DFT-LDA gives Ca3Mg2Ga4 in C2/m a density of states N(E) averaged over approximately E_F ± 0.2 eV of 0.472 states/eV per atom.

PET-OMat-S (machine-learned potential) gives TiBi2 in Fddd (remark: without LO-TO splitting) a highest phonon wavenumber at q = 0 (without LO–TO splitting) of 224 cm^-1.